First-principles data

* Sn$_3$Ge$_2$Si [Imm2, No. 44]: PBE (remark: doubtful: it includes the strain energy of another functional's geometry) formation enthalpy 0.06 eV/atom
* Co$_2$Th [Fd-3m, No. 227]: r²SCAN formation enthalpy 0.00 eV/atom
* VZrN$_2$ [Pmm2, No. 25]: r²SCAN formation enthalpy -1.28 eV/atom
* TiWN2 [Pmm2]: vdW-DF-cx formation enthalpy -1.46 eV/atom
* Si$_5$C$_4$Ge [R3m, No. 160]: r2SCAN+rVV10 (remark: doubtful: it includes the strain energy of another functional's geometry) formation enthalpy 0.48 eV/atom
* Nb$_2$Ta$_2$HfN$_5$ [I4mm, No. 107]: WC (remark: doubtful: it includes the strain energy of another functional's geometry) formation enthalpy -1.30 eV/atom
* SnAg$_2$Li [Pm-3m, No. 221]: PBE+D3 (remark: doubtful: it includes the strain energy of another functional's geometry) formation enthalpy -0.15 eV/atom
* Al$_4$CoTi [R-3m, No. 166]: PET-OMat-S (machine-learned potential) formation enthalpy -0.04 eV/atom